First-principles data

4H-SnS2 (space group P63mc), +1.5% shear strain between [1-100] and [11-20] by r²SCAN+D3(BJ)-ATM => E_strained − E_unstrained 0.806 meV atom⁻¹, shear stress 0.740 GPa
CsLiNiF6 (space group P312, no. 149) by PBEsol+U => atomic volume 15.9 Å^3/atom